DFT results

1. a-InGaZnO4 (cooling rate 3 K/ps), O atom (bonded to 2 Ga and 1 Zn; 3.08 Å from the defect) at an O vacancy (charge +2; the missing O was bonded to 1 In, 2 Ga and 1 Zn; nearest metals In at 2.2 Å, Zn at 2.4 Å, Ga at 2.5 Å, Ga at 2.8 Å and In at 3.1 Å): r2SCAN (remark: not checked against measurements; a learned potential made the glass; without the cell's charged background, about 0.2 eV higher per unit of positive charge; with the core hole its sign may differ) initial-state chemical shift of the O 1s binding energy from its mean in the defect-free film 0.42 eV, O 1s BE shift (initial state only, same atom, defective minus pristine) 0.04 eV